DFT results

We ran LAK on r2SCAN geometries on an In atom (neighbours O at 2.06, 2.18, 2.25 and 2.32 Å; H at 1.72 Å; nearest metal Zn at 3.11 Å; 1.72 Å from the defect) at interstitial H (charge -1; as H on metal; nearest metals In at 1.7 Å, Zn at 3.2 Å, Ga at 3.4 Å, Ga at 3.7 Å and Zn at 3.8 Å) in amorphous InGaZnO4 of low density (4.75 g/cm³) (remark: such values missed their lab check, which had only other elements; a learned potential made the glass; usually not the lowest form at this charge) and found that its ¹¹⁵In nuclear quadrupole coupling constant (C_Q) is -462 MHz and its η (EFG) is 0.46.